Compound; Symmetry; System; Method; Remark; Formation energy E_f [eV]
SnGe5; P63mc; neutral Ge vacancy (site 4 of 5), 48-atom cell, Ge-rich; SCAN; doubtful: it includes the strain energy of another functional's geometry; 1.33
AlGa₇As₂Sb₆; Pm; neutral Sb vacancy (V_Sb) (site 2 of 6), 32-atom cell, μ_i = μ_i(pure element); PET-OMat-S (machine-learned potential); -; 2.32
NbZrHfN₃; P6̄m2; neutral Zr vacancy (V_Zr), 48-atom cell, μ_i = μ_i(pure element); r2SCAN; -; 3.23
HfY₂MgO₆; R3; neutral antisite Mg on the Hf sublattice (Mg_Hf), 40-atom cell, μ_i = μ_i(pure element); r2SCAN+D3(BJ); -; 8.10
Rh8Pt3; C2/m; neutral Rh vacancy (site 2 of 4), 33-atom cell, Rh-rich; HSE06; doubtful: it includes the strain energy of another functional's geometry; 1.42
Ni₃Co₆MoTi₂; R3m; neutral antisite Mo on the Co sublattice (Mo_Co) (next to 6 Co, 1 Mo, 2 Ni and 3 Ti), 36-atom cell, μ_i = μ_i(pure element); LDA; doubtful: it includes the strain energy of another functional's geometry; 1.24
anti-Th3P4-type Yb₄As₃; -; neutral Yb vacancy (V_Yb), 28-site supercell, μ_As at the As-rich limit; SCAN; doubtful: it includes the strain energy of another functional's geometry; 1.94
Ru₃NbTaTi; P4mm; neutral antisite Ta on the Ti sublattice (Ta_Ti), 24-atom cell, μ_i = μ_i(pure element); PBEsol; -; 0.87